First-principles data

Calculations on Ga4BAs3Sb2 (11-20) in R3m (6.0 Å film) with DFT (r2SCAN) yield a mean nearest-neighbor separation of 2.391 Å, a film thickness t from the outermost nuclear positions of 4.901 Å and a separation of the closest pair of atoms of 2.247 Å.